As1 In1 [F-43m, no. 216], pure-edge Lomer dislocation with b = a/2⟨110⟩, Burgers vector 1/2⟨110⟩, line along ⟨110⟩, glide plane (001), core structure: 5/7 ring, dipole array with cores 21 Å apart by HSE06 on r2SCAN geometries (remark: this method missed its lab check; the cell has little or no gap, so it may not be converged; an electronic state is unsure; the crystal between the cell's cores is strongly sheared) → E_HOMO − E_VBM(bulk) over both dislocation cores, with bulk Eg = 0.36 eV 0.23 eV, lowest unoccupied state above the bulk valence band maximum, over both dislocation cores, for a bulk band gap of 0.36 eV 0.31 eV